a-InGaZnO4 model prepared by cooling at 270 K/ps, In atom (bonded to 6 O; 3.21 Å from the defect) at interstitial H (charge +1; as a hydroxyl; nearest metals In at 2.4 Å, In at 2.6 Å, Zn at 2.8 Å, Zn at 2.8 Å and Ga at 2.8 Å)
functional: HSE06 on r²SCAN geometries
remark: such values missed their lab check, which had only other elements; a learned potential made the glass
¹¹⁵In nuclear quadrupole coupling constant (C_Q): 280 MHz